DFT results

* gas-phase dissociation SbCl2(OMe) → SbCl2 + OCH3: ωB97M-V//ωB97X-D3(BJ) (remark: not checked against measurements) ΔE_diss(0 K) 3.05 eV
* osmium monosilicide (Pm-3m), stoichiometric crystal: RPBE + transition-state theory with r2SCAN vibrations (remark: the same calculation in r2SCAN missed its lab check on diffusion in compounds; a lower path may exist) Arrhenius activation energy of the Si net-transport diffusion coefficient (not the tracer one) at 300 °C 2.85 eV, log₁₀ of the Si diffusivity for net mass transport (not the tracer diffusivity) in cm²/s at 100 °C -39.4, log₁₀ of the Si diffusivity for net mass transport (not the tracer diffusivity) in cm²/s at 300 °C -26.0, log₁₀ of the Si diffusivity for net mass transport (not the tracer diffusivity) in cm²/s at 400 °C -22.3
* bare anatase TiO2(101) slab, ordered monolayer of the amine C4H11N (R-NH2 → RNH2*, R = butyl), 2.58 molecules per nm², 1 per cell: rev-vdW-DF2 (remark: this kind of calculation missed its lab check) film thickness from the topmost atom of the uncoated substrate to the topmost atom of the monolayer, ignoring hydrogen 3.3 Å
* reaction [Cr(C2H3N3)(H2O)5]³⁺ ⇌ [Cr(C2H3N3)(OH)(H2O)4]²⁺ + H⁺ in aqueous solution, ligand, in any protonation state: 1,2,4-triazole: ωB97M-V/SMD//B3LYP-D4 with 12 explicit outer waters (remark: this method missed its lab check; the method's mean absolute error on like measurements is 1.6 log units) acidity constant pK_a at 25 °C 5.5, standard reaction Gibbs energy at 25 °C 31.2 kJ/mol
* bare Mo(110), C atom (in CO; bonded to O, and to 3 Mo of the surface) of reacted tricarbonyl(2,3-dimethylbutadiene)ruthenium (split into C8H10O2Ru (on Mo) and CO (on Mo)), coverage 0.89 per nm²: PBEsol ΔSCF on r2SCAN+rVV10 geometries (remark: its lab check passed, but had no case like this; other products may be lower) EB(C 1s) (EF = 0, calibrated to one experimental line) 285.04 eV
* pair of neutral S and Ti atoms in vacuum, lowest electronic state found, spin-unrestricted: scalar-relativistic r2SCAN ⟨S**2⟩ at r = 1.6 Å 2.01, ⟨S**2⟩ at r = 1.8 Å 2.02
* gas-phase dissociation Ti(OiPr)4 → Ti(OiPr)3 + OiPr: r2SCAN-D4//ωB97X-D3(BJ) (remark: not checked against measurements) ΔE_diss(0 K) 4.20 eV
* the gas-phase ion-pair formation e⁻ + W(CO)5 → W(CO)4⁻ + CO⁺ + e⁻: B2GP-PLYP-D3(BJ)//ωB97X-D3(BJ) (remark: not checked against measurements) thermochemical threshold at 0 K 14.03 eV
* the reaction Al(CH3)* + H* → Al* + CH4* on Ru(10-15): optB88-vdW//rev-vdW-DF2 (remark: this method puts whole depositions too far uphill) ΔrE for separately adsorbed species 0.16 eV
* a single Cu adatom on Cu(100) with Cr in a quarter of its top layer: RPBE (remark: not checked against measurements; the added element's arrangement is assumed) activation energy for adatom hopping along the easiest direction 0.485 eV, adatom–surface atom exchange barrier, Eex 0.721 eV
* the gas-phase dissociation AlMe(OSiH3) → Al(OSiH3) + CH3: CCSD(T)//ωB97X-D3(BJ) (remark: not checked against measurements) ΔE_diss(0 K) 1.34 eV
* beta-gallium(III) oxide (C2/m), arsenic incorporated on the oxygen sublattice (AsO), on the 4i site with 3 Ga neighbours at a mean 1.87 Å, with the pure elements as reservoirs: r2SCAN with HSE06 band edges (remark: not checked against measurements) formation energy ΔEf with the Fermi level at the center of the bandgap 5.94 eV, ground-state defect charge for EF − EV = Eg/2 1 e
* bare beta-Si3N4 (0001), band of the antisymmetric C-H stretch of CH3 bonded to N (mixed with the symmetric C-H stretch of CH3 bonded to C; the lower in wavenumber of 2 such; 2 modes per cell) at the reacting site after the step Hf(NEtMe)4 → Hf(NEtMe)3* + NEtMe*, 1.5 nm² cell: rev-vdW-DF2 (remark: not checked against measurements; the product may have lower forms) infrared intensity I⊥ (per cell, field perpendicular to the surface plane) 2.5 km/mol
* amorphous indium gallium zinc oxide with an atomic ratio of In:Ga:Zn = 5:1:6, O atom (bonded to 2 In and 2 Zn; 3.47 Å from the defect) at interstitial H (charge -1; as H on metal; nearest metals Zn at 1.7 Å, Zn at 1.8 Å, In at 2.6 Å, In at 2.9 Å and Ga at 3.0 Å): DFT (r2SCAN) (remark: not checked against measurements; a learned potential made the glass; usually not the lowest form at this charge; without the cell's charged background, about 0.2 eV higher per unit of positive charge; with the core hole its sign may differ) initial-state O 1s core-level binding energy shift relative to the O average in the defect-free film 0.04 eV, defect-induced initial-state shift in the O 1s binding energy of the same atom 0.15 eV
* rock-salt Al0.75Sc0.25N co-doped with 2.08 at.% Ca and 2.08 at.% Zr (cation basis), stress-free, one quasi-random Al34Sc12ZrCaN48 cell: r2SCAN+rVV10 effective coordination number (ECN) of Zr 5.9, average bond length of Zr 2.146 Å, effective coordination number (ECN) of N 5.8, average bond length of N 2.090 Å
* shorted thin-film capacitor of wurtzite-structured Al0.67Sc0.33N(0001) with Si-terminated NiSi2(111) as top and bottom electrodes, 8 cation planes thick, ordered alloy with zigzag chains of the rarer cation, fluorite-type NiSi2 strained to fit the film, abrupt single-domain model, polarized from bottom to top, with one N moved from the film's outermost layer into the electrode at the top interface, one per 83 Å², neutral cell: RPBE on r2SCAN+rVV10 geometries (remark: not checked against measurements; includes the electrode's rearranging) ΔE for N transfer (film → electrode) 4.27 eV
* tetragonal (P42/nmc) HfO2 with N on 3.12% of the anion sites and compensating vacancies on 1.56% of the O sites, clamped to the polar phase's (111) plane at -2% biaxial strain, in its own lowest orientation, Hf32O61N2 cell: HSE06 on r2SCAN+rVV10 geometries (remark: not checked against measurements; the tetragonal cell is distorted, and is tetragonal only on average) calculated bandgap energy (counting any defect levels) 5.29 eV
* loss of one N atom from adsorbed HCN to the Ir(111) surface, leaving CH* and N*: harmonic transition-state theory on optB88-vdW//rev-vdW-DF2 (remark: the same calculation in rev-vdW-DF2 missed its lab check on barriers) log₁₀ of the forward rate constant kf (s⁻¹) at 200 °C 3.6, log₁₀ of the forward rate constant kf (s⁻¹) at 300 °C 5.2, log₁₀ of the forward rate constant kf (s⁻¹) at 400 °C 6.4, log10 of the site-normalized backward rate constant in s⁻¹ at unit coverages, 300 °C -2.0, common logarithm of the reaction probability per molecule striking the surface from the gas at 300 °C -1.0
* amorphous HfO2 with 6.7 OH/nm², bis(ethylcyclopentadienyl)ruthenium adsorbed on a full inhibitor layer of 3-hexyne (bound by hexyne + H* → C6H11*; 2.5 per nm²), 1.19 nm² cell: rev-vdW-DF2//r2SCAN+rVV10 (remark: not checked against measurements; one patch of a glass that a learned potential made) adsorption energy for molecular (undissociated) adsorption, negative if favorable -0.66 eV
* the aqueous oxidation of the Ge-Si bond of GeH(GeH3)2-SiH3 (a cluster model of SiGe) by H2O2, 3 further explicit waters, etchant at 1 mol/L, multistep oxidation: ωB97M-V/SMD//B3LYP-D4 (remark: this method missed its lab check; ωB97M-V's barriers for Ge and SiGe are far above those from measured etch rates) Gibbs energy of activation at 25 °C taken as the largest increase from the reactants or any preceding minimum 131.6 kJ/mol, log10 of the per-bond transition state theory rate in s⁻¹ at 25 °C in 1 M etchant -10.3, common logarithm of the per-bond second-order rate constant k2 in L mol⁻¹ s⁻¹ (Eyring theory, 25 °C, infinite dilution) -10.3
* S_ad on free-standing ML 2H-MoS2 at 2% tensile biaxial strain: hybrid DFT (HSE06) (remark: not checked against measurements) binding energy of the free neutral atom to the sheet (positive if bound) 1.71 eV
* wurtzite AlN (P63mc), N on Al's site, charge -2, spin 1, about Cs symmetry, nucleus: Al with 4 N at 1.81 to 1.96 Å, 2.41 Å from the atom with the most spin: DD-PBE0 on HSE06 geometries ²⁷Al quadrupolar coupling constant -10.6 MHz, spin-up minus spin-down electron count in the atom's Voronoi cell 0.016 electrons
* elementary step HCl* → Cl* + H* over the silicon-terminated (112) facet of tetragonal MoSi2 with nitrogen preadsorbed at 9.7 atoms nm⁻², 1.24 nm² cell: optB88-vdW//rev-vdW-DF2 (remark: not checked against measurements; the surface itself rearranges; an adsorbed state may be short-lived; only a state on top of the layer, and a chemisorbed one may have been missed; the layer rearranges into a lower form than its reference; the layer has a lower arrangement that the search missed; may include a further rebuilding of the surface) ΔrE for separately adsorbed species -2.30 eV
* (Mg, W)-codoped w-GaN with Mg on 6.25% and W on 2.08% of cation sites, stress-free, one quasi-random Ga44Mg3WN48 cell: DFT (PBEsol) (remark: not checked against measurements) κ⊥ (static, perpendicular to c, fixed strain) 10.57, static dielectric constant along c at fixed strain 12.01
* gas-phase ion-pair formation e⁻ + GaMe(NHtBu) → GaMe⁺ + NHtBu⁻ + e⁻: B2GP-PLYP-D3(BJ)//ωB97X-D3(BJ) (remark: not checked against measurements) thermochemical threshold at 0 K 8.98 eV
* gas-phase reactant complex for Ru(C6H6) + Si(OH)4 → RuH(OSi(OH)3)(C6H6), triplet; second reactant: a molecular model of a silanol, in a model with no Si-H; surface modeled: silica: PBE0-D3(BJ)//ωB97X-D3(BJ) (ωB97X-V for some structures) (remark: not checked against measurements) enthalpy at 298 K with respect to the infinitely separated reactants -68.8 kJ/mol
* Ge(110) with adsorbed H covering the rest of the surface, band of the Si-H stretch of SiH3 bonded to Ge (one mode per cell) at the reacting site before the step SiH3* → SiH* + H2(g) (at two bonded surface atoms (Ge-SiH3 and Ge-H)), 1.4 nm² cell: r2SCAN+rVV10 (remark: not checked against measurements; this method's intensities are noisy on Si and Ge, and weak ones by twofold or more) infrared intensity I⊥ (per cell, field perpendicular to the surface plane) 0.0 km/mol
* Si(110) with a monolayer of H (one on each outermost Si atom), etch step (*Si)(*SiH)2SiF + HCl(g) → (*Si)(*SiH)SiClF + *SiH2 (HCl breaking the Si-Si chain bond), 1.25 nm² cell: r2SCAN+rVV10 dipole change Δμ per cell along the outward surface normal (TS minus starting surface) -0.42 e Å, Hirshfeld charge at the saddle point on the Cl atom taking part in the reaction -0.22 e, Hirshfeld charge at the saddle point on the H atom taking part in the reaction -0.03 e, Δμz per cell (surface with adsorbed products − initial surface, z pointing out of the surface) -0.06 e Å
* InGaZnO4 quenched into the amorphous state at 270 K ps⁻¹, O atom (neighbours Zn at 1.88 Å (which has 4 O), Zn at 1.92 Å (4 O), Zn at 1.98 Å (4 O), Zn at 2.14 Å (5 O); 3.51 Å from the defect) at an O vacancy (charge 0; the missing O was bonded to 1 In, 1 Ga and 2 Zn; nearest metals Zn at 1.7 Å, Zn at 1.7 Å, Ga at 1.7 Å, In at 2.4 Å and In at 3.4 Å): r2SCAN ΔSCF (remark: not checked against measurements; a learned potential made the glass; includes a lasting rearrangement of the glass) EB(O 1s) − ⟨EB(O 1s, defect-free film)⟩ -0.30 eV
* decomposition of surface-bound CH2C(CH)CH2 to CH2C(CH)CH* and H* on Ru/Si-terminated CsCl-type RuSi (110): rev-vdW-DF2 (remark: this method missed its lab check) energy barrier for the surface reaction from the adsorbed initial state 0.85 eV
* amorphous In-Ga-Zn oxide (In:Ga:Zn = 4:1:1), In atom (bonded to 6 O; 2.67 Å from the defect) at an O vacancy (charge +2; the missing O was bonded to 3 In and 1 Zn; nearest metals Zn at 2.1 Å, In at 2.4 Å, In at 2.7 Å, In at 2.8 Å and Ga at 3.2 Å): LAK on r2SCAN geometries (remark: such values missed their lab check, which had only other elements; a learned potential made the glass; includes a lasting rearrangement of the glass) ¹¹⁵In NQCC (C_Q) 133 MHz
* zinc blende boron nitride, beryllium incorporated on the boron sublattice (BeB), charge -1, no free-carrier scattering, 1e20 defects/cm³: r2SCAN + T-matrix and Boltzmann transport (remark: this method missed its lab check on dopants that give free carriers; the defect's scattering is probably a little low) lattice thermal conductivity at 300 K with a boundary scattering length of 20 nm 64.4 W/mK, lattice thermal conductivity at 300 K with a boundary scattering length of 100 nm 194 W/mK, lattice thermal conductivity at 300 K with a boundary scattering length of 1000 nm 455 W/mK